Simulation summary

Crystal, Space group, System, Functional, Remark, Result, expt.
rhombohedral TaCu(10-10) surface, R-3m, 4.0 Å thick layer, EAM (force field), -, E_surf 2.11 J m-2, -
ZrO2, -, "(101)-cut slab, thickness ≈ 15 Å, S substituted for the outermost O", DFT (PBEsol), -, mean nearest-neighbour distance 2.163 Å; thickness between the outermost atoms 14.66 Å; distance from a substituted site to the nearest host atom in the film 2.529 Å, -
ZnAl2SiO6, P-3m1, "Nb substituting for Si, 1 in 4", PBE+D3(BJ), -, lattice constant a 2.984 Å; unit cell dimension c 13.47 Å; average bond length at the dopant site (6 nearest neighbors) 2.089 Å; ΔV/V (per-atom volumes) 1.751 %, -
Sn3Ge2C3, Cmm2, -, DFT (PBE), doubtful: it includes the strain energy of another functional's geometry, "energy of mixing ΔE_mix (reference states: Sn3C5 and Sn3Ge5, both in space group P-43m) -37.93 meV per atom", -
rhombohedral Sb2STe2, R3m, -, MACE-MPA-0+D3(BJ) (machine-learned potential), without LO-TO splitting, top zone-centre optical mode 221 cm^-1, -
monoclinic SnPtS2Se2, C2/m, "2D sheet, N = 3 layers", DFT-LDA, -, hole effective mass (harmonic mean over directions) 0.327 mₑ, -
monoclinic TeSe2, C2, -, r2SCAN+rVV10, doubtful: it includes the strain energy of another functional's geometry, mixing energy relative to Se and Te in the P3121 structure -14.07 meV per atom, -
rhombohedral SnGe4SeTe4(11-20) surface, R3m, 8.4 Å thick layer, DFT (PBE), -, E_vac − E_CBM 3.98 eV, -
orthorhombic SrCa2F6(110) surface, Immm, 9.8 Å thick layer, PET-MAD-S 1.6+D3(BJ) (machine-learned potential), -, E_surf 0.56 J m-2, -
hexagonal CaGa2(11-20) surface, P63/mmc, 6.8 Å thick layer, DFT (r2SCAN), doubtful: it includes the strain energy of another functional's geometry, E_surf 0.99 J m-2, -
cubic LiLu4AlSe8, F-43m, "neutral Cu at an interstitial site (Cu_i), 28-atom cell, chemical potentials of the pure elements", PET-OMAD-S (machine-learned potential), -, formation energy E_f 0.47 eV, -
tetragonal MgHf2N3I(110) surface, P4/mmm, 11.2 Å thick layer, DFT (PBEsol), -, "near-Fermi-level density of states (DOS, window half-width ≈ 0.2 eV) 0.299 states/eV per atom", -
rhombohedral HgZrS3, R-3c, -, DFT-LDA, -, volume per atom 21.5 A^3/atom, -
monoclinic BaMoAs2O8, C2/m, -, DFT (PBE), -, computed band gap E_g 0.00 eV, -
orthorhombic BaPbZr2O6, Pmm2, "Bi on the Pb site (Bi_Pb), sublattice concentration 1/4", DFT (PBEsol), -, lattice constant a 4.182 Å; b lattice parameter 8.368 Å; unit cell dimension c 4.197 Å; average bond length at the dopant site (4 nearest neighbors) 2.391 Å; ΔV/V (per-atom volumes) 0.527 %, -
tetragonal CdPb3S2Se2, I4/mmm, -, DFT (r2SCAN), -, hole effective mass (harmonic mean over directions) 0.134 mₑ, -
face-centered cubic Co(110) surface, -, 6.2 Å thick layer, DFT-LDA, -, E_surf 3.18 J m-2, Co (Fm-3m): mean surface energy = 1.95 J/m² (solid at melting point)
rhombohedral TiVC2, R-3m, "neutral interstitial C (C_i), periodic cell with 28 atoms", DFT (PBE), -, "near-Fermi-level density of states (DOS, window half-width ≈ 0.4 eV) 0.366 states/eV per atom", -
trigonal SnGe6Si, P3m1, "Al on the Sn site (Al_Sn), sublattice concentration 1/4", PET-OMAD-S (machine-learned potential), -, substitution energy E_sub -0.08 eV, -
orthorhombic NbW3C4, Imm2, -, PET-OMat-S (machine-learned potential), -, Voigt–Reuss–Hill shear modulus 234.1 GPa; aggregate Young's modulus Y (VRH) 574.2 GPa, -
tetragonal CuO, P42/mmc, -, DFT (PBEsol), -, "near-Fermi-level density of states (DOS, window half-width ≈ 0.2 eV) 0.560 states/eV per atom; average Fermi velocity 2.962 10⁵ m/s", -
body-centered cubic K(111) surface, -, 16.6 Å thick layer, DFT (PBE), -, E_surf 0.14 J m-2, K (Im-3m): mean surface energy = 0.12 J/m²
bcc Fe, Im-3m, "(110) surface, 3.9 Å film", MACE-MPA-0 (machine-learned potential), -, E_surf 2.26 J m-2, Fe (Im-3m): mean surface energy = 1.95 J/m² (in ultra high vacuum or helium)
WMoTe4, P-6m2, under -1.6% of biaxial strain in the (0001) plane, rev-vdW-DF2, -, lattice constant a 3.478 Å; unit cell dimension c 14.20 Å, -
schafarzikite-type ZnSb2O4, -, "Pb on the Sb site (Pb_Sb), sublattice concentration 1/8", MS2, -, largest local magnetic moment (spin contribution) 0.226 μB, -
triclinic In2Ga3AlAs6, P1, "neutral Al antisite on the As site (Al_As) (site 6 of 6), periodic cell with 24 atoms", DFT (PBEsol), -, total magnetic moment per cell 0.081 μB; largest local magnetic moment (spin contribution) 0.008 μB, -
HfZrSnSe6, -, 2D sheet, DFT (PBE), -, VBM depth below vacuum 5.80 eV, -
zinc-blende GaSb(110) surface, -, 8.6 Å thick layer, PET-MAD-S 1.6 (machine-learned potential), -, E_surf 0.57 J m-2, -
trigonal Li2FeP2S6, P312, -, DFT (PBEsol), -, largest local magnetic moment (spin contribution) 3.295 μB, -
trigonal Ca2MgNi3H9, P-3m1, -, DFT (PBEsol), -, "near-Fermi-level density of states (DOS, window half-width ≈ 0.4 eV) 0.146 states/eV per atom; energy of mixing ΔE_mix (reference states: CaNiH3 and MgNiH3, both in space group R-3m) 0.232 meV per atom", -
β-TaNO(001) surface, P21/c, 10.3 Å thick layer, DFT (r2SCAN), -, E_surf 1.84 J m-2, -
orthorhombic LiP5(100) surface, Pna21, 15.7 Å thick layer, HSE06@PBE, -, E_vac − E_CBM 3.46 eV, -